DD-RSH-CAM run on cubic ordered In0.75Al0.25P (P-43m), Mg_Al finished: trap level Et − Ev (0/1-) = 0.08 eV, trap depth Ec − Et (0/1-) = 2.00 eV